Simulation summary

| Crystal | Symmetry | System | Theory | Remark | Result |
|---|---|---|---|---|---|
| wurtzite GaN | - | nitrogen-site selenium, q = +1, defect density 1×10²⁰ cm⁻³, without phonon-carrier scattering | PBEsol (partly with r2SCAN force constants) + T-matrix and Boltzmann transport | the same calculation in r2SCAN missed its lab check on dopants that give free carriers | average phonon-defect relaxation rate 1/τ at 1 THz, mass mismatch only 0.044 ns⁻¹; average phonon-defect relaxation rate 1/τ at 1.5 THz, mass mismatch only 0.24 ns⁻¹; average phonon-defect relaxation rate 1/τ at 2 THz, mass mismatch only 0.84 ns⁻¹; average phonon-defect relaxation rate 1/τ at 3 THz, mass mismatch only 6.4 ns⁻¹; average phonon-defect relaxation rate 1/τ at 4 THz, mass mismatch only 31 ns⁻¹; average phonon-defect relaxation rate 1/τ at 6 THz, mass mismatch only 12 ns⁻¹ |
| silanol-terminated SiO₂(101) in the α-cristobalite structure, α_OH = 4.9 OH/nm² (single silanols only) | - | reaction O-SiH2(NEt2)* + NH3 → O-SiH2(NH2)* + HNEt2 (co-reactant's ligand exchange; following O-H* + SiH2(NEt2)2 → O-SiH2(NEt2)* + HNEt2; the grafted Si is bonded to one O of the surface), cell cross-section 1.63 nm² parallel to the surface | r2SCAN+rVV10 | - | zero-point vibrational contribution to ΔE_ads in the pre-reaction state 0.09 eV; ΔE_ZPE of the overall reaction, from separated reactants to separated products 0.07 eV |
| gaseous (tert-butyl)tris(dimethylamido)tin (Sn(tBu)(NMe2)3) | - | C atom (bonded to 3 H and N; one of 6 alike), isolated-molecule calculation | RPBE ΔSCF on r2SCAN+rVV10 geometries | - | C 1s BE (vs. E_vac, one-point calibration to experiment) 290.79 eV; C 1s XPS peak shift in binding energy, referenced to C with 4 bonded H neighbours in CH₄ vapour -0.05 eV |
| the 180° domain wall on (10-10) in wurtzite InN | - | the zigzag inversion boundary IDB*, at -4% biaxial strain across the polar axis | r2SCAN+rVV10 | not checked against measurements; one structure has almost no gap; small changes of the gap are unreliable | theoretical E_gap (of a single domain, on the supercell's k-mesh) 0.00 eV; theoretical E_gap (with the walls, on the supercell's k-mesh) 0.00 eV; VBM shift relative to a single domain 0.01 eV; ΔE_CBM (vs. single domain) 0.01 eV |
| Al₂Cu | I4/mcm | S bound to the Cu vacancy | r2SCAN+rVV10 on rescaled r2SCAN geometries | not checked against measurements | common logarithm of the vacancy content per matrix atom that puts half of the S in S–vacancy complexes at 100 °C -9.4; common logarithm of the vacancy content per matrix atom that puts half of the S in S–vacancy complexes at 400 °C -6.0; common logarithm of the vacancy content per matrix atom that puts half of the S in S–vacancy complexes at 800 °C -4.4 |
| Al(CH₃)I₂(ads) on Mo(110) | - | - | optB88-vdW//rev-vdW-DF2 | the same calculation in rev-vdW-DF2 missed its lab check on binding energies; a bond is so stretched that an adsorbate may be little more than its pieces; a pose with a barely broken bond is lower; some starts fell apart, so it may be short-lived | harmonic free energy of adsorption at 10 Pa and 200 °C -2.63 eV; harmonic free energy of adsorption at 10 Pa and 300 °C -2.35 eV; harmonic free energy of adsorption at 10 Pa and 400 °C -2.08 eV |
| Ag_6 cluster adsorbed on Al(111) | - | adsorption only, no surface reaction | r2SCAN+rVV10 | this method missed its lab check; a larger cell may hold a lower, longer shape | energy of the heaped or upright form less the flat-lying form 0.34 eV |
| the sublimation Zn4(OtBu)4(Et)4(s) → Zn4(OtBu)4(Et)4(g) | - | molecular crystal, space group P-1, 2 formula units per primitive cell, an ordered model of a disordered crystal | r2SCAN+rVV10//rev-vdW-DF2 | the same calculation in rev-vdW-DF2 missed its lab check on differences between like compounds | electronic energy change on sublimation (no vibrational terms) 146.4 kJ mol⁻¹; molar enthalpy of sublimation at T = 298 K, taken as the electronic sublimation energy minus 2RT 141.5 kJ mol⁻¹ |
| dissociative electron ionisation of an isolated Ru(CO)(NH₃) molecule into Ru(CO)⁺, neutral NH₃ and 2 outgoing electrons | - | - | r2SCAN-D4//ωB97X-D3(BJ) | not checked against measurements | thermodynamic threshold (T = 0 K) 9.04 eV |
| InGaZnO₄ (amorphous, low density, 5.53 g/cm³) | - | O vacancy (charge +1; the missing O was bonded to 2 Ga and 3 Zn; nearest metals Ga at 1.6 Å, Zn at 2.3 Å, Zn at 2.4 Å, Ga at 2.4 Å and Zn at 2.4 Å) | r2SCAN | not checked against measurements; a learned potential made the glass; this form is never the stable one in HSE06 | rms width of the whole ESR spectrum from In, Ga and H hyperfine coupling 68.0 mT; overall ESR hyperfine broadening from In, Ga and H nuclei (standard deviation σ, single dominant nucleus excluded) 18.7 mT; participation ratio P of the spin distribution (~170-atom cell, whole cell = 1) 0.049 |
| isolated neutral Na–Ag diatomic system | - | b = 0 trajectory on the lowest electronic state found, as a function of relative translational energy | scalar-relativistic Hartree-Fock | not checked against measurements | minimum internuclear distance at a collision energy of 1 eV 2.056 angstrom; minimum internuclear distance at a collision energy of 3 eV 1.818 angstrom; minimum internuclear distance at a collision energy of 10 eV 1.521 angstrom; minimum internuclear distance at a collision energy of 30 eV 1.258 angstrom; minimum internuclear distance at a collision energy of 100 eV 0.981 angstrom; minimum internuclear distance at a collision energy of 300 eV 0.729 angstrom |
| amorphous Ga-Zn-O with Ga:Zn = 1:5 | - | O atom (bonded to 1 Ga and 3 Zn; 3.06 Å from the defect) at an O vacancy (charge +2; the missing O was bonded to 4 Zn; nearest metals Zn at 2.1 Å, Zn at 2.3 Å, Zn at 2.3 Å, Zn at 2.4 Å and Zn at 2.9 Å) | r2SCAN | such values missed their lab check; a learned potential made the glass | ¹⁷O quadrupolar coupling constant C_Q 3.78 MHz; quadrupole asymmetry parameter η 0.44 |
| the gas-phase dissociative ionization e⁻ + WCl3Br → WCl2Br + Cl⁺ + 2 e⁻ | - | - | CCSD(T)//ωB97X-D3(BJ) | not checked against measurements | thermodynamic threshold (T = 0 K) 16.66 eV |
| gas-phase reaction ZrCp2Cl2 + H2O → ZrCp2Cl(OH) + HCl | - | - | ωB97M-V//PBE0-D3(BJ) | not checked against measurements | enthalpy of reaction at 298 K 48.4 kJ mol⁻¹; ΔG_r at 298 K and 1 bar 47 kJ mol⁻¹; ΔG_r at 500 K and 1 bar 46 kJ mol⁻¹; ΔG_r at 700 K and 1 bar 44 kJ mol⁻¹ |
| Ru(0001) clean surface | - | reaction NMe2* → NMe* + CH3* (ligand's decomposition on a metal; following HNMe2 → NMe2* + H), cell cross-section 1.01 nm² parallel to the surface | r2SCAN+rVV10 | - | transition-state interatomic distance of the N–C bond broken in the reaction 1.96 angstrom; lower bound on ν_imag at the transition state 622 1/cm |
| the reaction Al(CH3CH(CH2)CH3)3* + TiBr4* → Al(CH3CH(CH2)CH3)3Br* + TiBr3* on Al-terminated Al3Ti(110) | - | - | RPBE//rev-vdW-DF2 | this method puts whole depositions too far uphill; the program warned about an electronic state | reaction energy E_rxn, non-interacting separate adsorbates -0.23 eV |